Simulation summary

## CaRhSiN (100) surface (P4/nmm), film thickness 5.8 Å
DFT (r2SCAN) results
remark: doubtful
work function φ: 3.70 eV

## Sn4Ge4Se7S (P1)
rev-vdW-DF2 results
formation energy: -0.37 eV/atom

## Mg2Rh2Zn (P4/mbm), neutral magnesium antisite on the zinc site, 40-atom supercell, referenced to the pure elements
hybrid DFT (HSE06) results
remark: doubtful: it includes the strain energy of another functional's geometry
E_f: 0.25 eV

## CsRbTlBi (010) surface (Imm2), film thickness 15.7 Å
HISS results
calculated minimum vertical band gap: 0.572 eV

## Ni3Te2Se4 (C2/m)
DFT (r2SCAN) results
V/N: 19.3 Å^3/atom

## TaCo5Al4 (P4/mmm), (101) surface, 8.2 Å film
PBEsol+SOC results
remark: doubtful
work function φ: 4.23 eV

## Ca2IrInN (P4/mmm), manganese atom occupying an iridium lattice site, 1 in every 6 substituted
r2SCAN+rVV10 results
near-Fermi-level density of states (DOS, window half-width ≈ 0.4 eV): 0.413 states/eV per atom
spin polarisation of the electronic states near the Fermi level: 5.46 %
maximum atom-resolved spin moment: 3.040 Bohr magnetons

## Mn3Co, (0001)-oriented film, thickness ≈ 8 Å, Ni substituted for the outermost Co
DFT (PBEsol) results
calculated E_gap: 0.00 eV